Computed values

## amorphous mixed oxide of indium, gallium and zinc in the atomic proportions 2:1:2, O atom (neighbours Ga at 1.84 Å (which has 4 O), Zn at 2.01 Å (4 O), Zn at 2.07 Å (4 O), In at 2.21 Å (6 O)), defect-free quenched configuration #6, spectral broadening 1 eV, measured ZnO peak used as the energy calibration standard
r2SCAN with half a core hole results
remark: not checked against measurements; a learned potential made the glass
O K-edge σ$_{abs}$ at peak 1 of 2: 1.27 Mb
oxygen K-edge photoabsorption cross section at peak 2 of 2: 1.33 Mb

## tetragonal rutile tin dioxide, iridium substituting for tin ($\mathrm{Ir_{Sn}}$), charge +1, spin 1, about D2h symmetry, nucleus: Sn with 6 O at 2.06 to 2.08 Å, 5.87 Å from the atom with the most spin, mean of 4 alike
r2SCAN on HSE06 geometries results
spin density integrated over the atom's Voronoi cell: 0.000 electrons

## CH$_{3}$-functionalized amorphous SiO$_{2}$ (4.1 Si-CH$_{3}$ per nm²), recoil ejection of Si from the surface, 1.45 nm² slab at 0 K, Si launched at 28.22 eV along the outward normal from 5.60 Å below the top atom, 4 bonds to substrate O, single run
r2SCAN molecular dynamics results
remark: a learned potential made the glass
max. Si restoring force: 12.28 eV/Å
vertical distance risen by Si at the point of strongest force: 0.63 Å
outgoing angle θ$_{out}$ measured from the normal as the Si gets clear of the surface: 16 degrees
kinetic energy of the outgoing silicon atom transverse to the surface normal as it comes free: 0.09 eV
lattice kinetic energy as the departing Si atom clears the slab: 4.07 eV
largest slab-atom displacement at the moment the ejected Si comes clear: 1.78 Å

## gas-phase dissociation GeMe3(NiPr2) → GeMe2(NiPr2) + CH3
r2SCAN-D4//ωB97X-D3(BJ) results
remark: not checked against measurements
bond dissociation energy at 0 K: 2.94 eV

## a single Ni adatom at an A step (with a square microfacet) of Re(0001)
r2SCAN+rVV10 results
remark: this method missed its lab check on barriers
E$_{a}$ for hopping on the upper terrace: 0.365 eV
E$_{a}$ for hopping along the step foot: 0.967 eV
energy barrier for an adatom at the upper step edge to hop down to the lower terrace: 0.649 eV
step-edge (Ehrlich–Schwoebel) barrier for interlayer hopping, descent saddle minus terrace saddle: 0.323 eV
activation energy for step descent via the exchange mechanism, starting at the upper edge: 0.653 eV
Schwoebel barrier for exchange at the step edge (descent saddle less terrace saddle): 0.326 eV

## Si on Ga's site with added H near the interface of Al2O3 on GaN(0001), Ga-face GaN(0001)/Al$_{2}$O$_{3}$, interface no. 1, 0.9 Å on the GaN side
DFT (r2SCAN) results
remark: one site in one model; one charge is only metastable; the passivant doesn't stay bonded at the defect; the same calculation in HSE06 missed its lab check
energy of the +2/+1 transition level relative to the valence-band edge of GaN: 3.51 eV

## Cr(CO)$_{5}$(NH$_{3}$) → Cr(CO)$_{5}$ + NH$_{3}$ (gas phase)
r2SCAN-D4//ωB97X-D3(BJ) results
remark: not checked against measurements
bond dissociation energy at 0 K: 1.29 eV

## non-crystalline HfO$_{2}$ layer over a non-crystalline In$_{2}$O$_{3}$ underlayer, O vacancy with 2 N in place of 2 O beside it (charge +2; 0.6 Å into the amorphous In2O3 from the interface; nearest its centre are Hf at 1.5 Å, N at 1.9 Å and N at 1.9 Å) in a stack
PBEsol on HSE06 geometries results
remark: atoms' shifts narrowly missed their lab check; one small model of the interface; includes a wider rearrangement of the stack
defect-induced chemical shift of the oxygen 1s binding energy (initial state, one atom, higher-valued of 2 environments at 2.7 Å from the defect centre): 1.73 eV
defect-induced In 3d BE shift in the initial-state approximation (one atom, 2.9 Å from the defect center): 0.49 eV
defect-induced In 3d BE shift in the initial-state approximation (one atom, 3.3 Å from the defect center): -0.09 eV
defect-induced chemical shift of the oxygen 1s binding energy (initial state, one atom, lower-valued of 2 environments at 3.4 Å from the defect centre): 0.00 eV
defect-induced chemical shift of the oxygen 1s binding energy (initial state, one atom, higher-valued of 2 environments at 3.4 Å from the defect centre): 0.38 eV
defect-induced Hf 4f BE shift in the initial-state approximation (one atom, 3.4 Å from the defect center): 0.16 eV

## initially clean Cu(111) surface with O at a coverage of 6.1 × 10¹⁴ cm⁻², recoil ejection of Cu from the surface, Cu given momentum along the outward surface normal, 9 Cu-Cu and 1 Cu-O bonds to the rest of the surface, Δz = 1.13 Å below the highest atom, 0.66 nm² cell, 0 K
DFT (r2SCAN) results
mean length of the Cu-Cu bonds anchoring it to the surface, before the kick: 2.53 Å
Cu–O bond length to the surface before the recoil: 1.87 Å
pre-kick Bader charge of the kicked Cu: 0.29 e
mean partial charge from Bader analysis on the copper attached to it before momentum transfer: 0.20 e
mean partial charge from Bader analysis on the oxygen attached to it before momentum transfer: -0.93 e

## amorphous ternary oxide containing gallium and zinc in a mole ratio of 5 to 1, O atom (bonded to 1 Ga and 2 Zn; 3.26 Å from the defect) at an O vacancy with one H 2.4 Å away (charge -1; as H on metal; the missing O was bonded to 2 Ga and 1 Zn; the metals nearest to the vacant site are Ga at 1.5 Å, Zn at 1.7 Å, Ga at 2.1 Å, Ga at 2.6 Å and Ga at 2.9 Å)
DFT (r2SCAN) results
remark: such values missed their lab check; a learned potential made the glass; metals trap two of the electrons
¹⁷O C_Q: 5.02 MHz
quadrupolar asymmetry parameter η$_{Q}$: 0.50

## deposition of TiSi2(s) from TiI4(g) and 4 SiH2Cl2(g), releasing 2 SiI2(g) and 8 HCl(g)
r2SCAN+rVV10//rev-vdW-DF2 results
remark: this method missed its lab check, putting depositions too far uphill
ΔE$_{el}$ for the reaction: 9.75 eV
reaction Gibbs energy at 200 °C with all gaseous species at partial pressures of 1 bar: 6.42 eV
reaction Gibbs energy at 300 °C with all gaseous species at partial pressures of 1 bar: 5.77 eV
reaction Gibbs energy at 400 °C with all gaseous species at partial pressures of 1 bar: 5.12 eV

## wurtzite GaN in P63mc, Cd on Ga's site next to Ge on Ga's site, charge +1, spin 1/2, about C1 symmetry, nucleus: Ga with 4 N at 1.93 to 1.95 Å, 1.95 Å from the atom with the most spin, the higher in isotropic coupling's size of 2 such
DD-PBE0 on HSE06 geometries results
remark: the isotropic part lacks core polarization
A$_{iso}$(⁶⁹Ga): -79.0 MHz
Ga-69 dipolar hyperfine constant A$_{dip}$ (A∥ = A$_{iso}$ + 2A_dip): 1.55 MHz

## Si$_{32}$P$_{4}$O$_{74}$ supercell representing PSG with Si/P = 8, reaction P-O + CH3OH → P-OCH3 + H-O of one molecule with one P-O bond, initial state with the molecule next to one representative site: d(P–O) = 1.58 Å, ∠P–O–P = 132°, attacked P neighbors 4 O, leaving O neighbors 2 P
r2SCAN+rVV10 results
remark: the glass is a bond-switching model
q$_{Bader}$(attacked P): 3.77 e
Bader charge of the leaving oxygen: -1.55 e
QTAIM charge of the molecule's O atom: -1.23 e
Bader effective charge of the H atom that undergoes transfer: 0.66 e

## reaction CH$_{3}$C(O)OOH + Si(OH)$_{3}$(SiH$_{2}$PH$_{2}$) → CH$_{3}$COOH + Si(OH)$_{3}$(OSiH$_{2}$PH$_{2}$) in aqueous solution, 1 molar in pure water, molecules treated as undissociated, explicit solvent omitted
r2SCAN-D4/SMD//B3LYP-D4 results
remark: checked against only a few measurements
reaction free energy at 25 °C: -532.6 kJ/mol

## Cl on O's site in amorphous Ga-Zn oxide (Ga:Zn = 1:2), mean over sites, Fermi level at the conduction band minimum, against ½Cl2 and ½O2
DD-PBE0 results
remark: a learned potential made the glass; not checked against measurements; some of its traps are shallow in r2SCAN, and may ionise in a larger cell
formation energy in charge state -1: 2.21 eV

## beta-silicon nitride in P6$_{3}$/m, #176, interstitial gold atom ($\mathrm{Au_{i}}$), defects of charge +1, no scattering by free electrons or holes, mean over crystal directions
r2SCAN + T-matrix and Boltzmann transport results
remark: this method missed its lab check on dopants that give free carriers; the defect's scattering is probably a little low; this method makes the pure crystal's conductivity far too high; a defect's relative effect may be much too large
critical defect density n$_{c}$ for a 10% loss of lattice thermal conductivity (LTC) at room temperature: 5.8e+18 cm^-3
critical defect density n$_{c}$ for a 50% loss of lattice thermal conductivity (LTC) at room temperature: 1.5e+20 cm^-3